DFT results

* Pd4Ni5(110) surface (space group I4/mmm), 11.0 Å slab: GGA-PBEsol WF 5.10 eV
* Bi5S8 (space group F-43m), neutral vacancy on the Bi sublattice (6-fold site), supercell of 26 atoms: r²SCAN mean density of states in a window of roughly ±0.4 eV centred on EF 0.547 states/eV per atom
* Zr3InCN (space group P-3m1), neutral vacancy on the Zr sublattice (next to 3 C), supercell of 36 atoms: BEEF-vdW mean density of states in a window of roughly ±0.4 eV centred on EF 0.451 states/eV per atom
* Ti2Ru (space group P4/mmm): vdW-DF3-opt1 mean density of states in a window of roughly ±0.4 eV centred on EF 0.847 states/eV per atom
* H2Ti6O13 (space group C2/m), neutral H vacancy, 42-atom cell: r²SCAN+D3(BJ) total magnetic moment per cell 1 μ_B, largest local spin magnetic moment μ_spin 0.706 μ_B
* Ni2SnSb (space group P-6m2): MACE-MPA-0 (machine-learned potential) volume 17.7 Å³/atom
* Y4Ru4Ga (space group C2/m): HSE06 mean density of states in a window of roughly ±0.4 eV centred on EF 0.547 states/eV per atom
* CdPbAsP (space group Cc): GGA-PBEsol bulk modulus B 53 GPa
* Se2S (space group C2), Te on the S site, 1 out of 18: HSE06+D3(BJ) calculated maximum gap around the Fermi energy 1.964 eV, calculated energy gap between occupied and unoccupied states 1.964 eV
* Cd2HgSe2Te (space group Cm): HISS calculated lowest direct bandgap 1.115 eV
* HfMoGe(100) surface (space group Pnma), 13.9 Å slab: HSE12s (remark: doubtful: it includes the strain energy of another functional's geometry) surface energy σ 3.00 J/m^2
* La4Cu2O (space group I4/mmm): r²SCAN volume 25.6 Å³/atom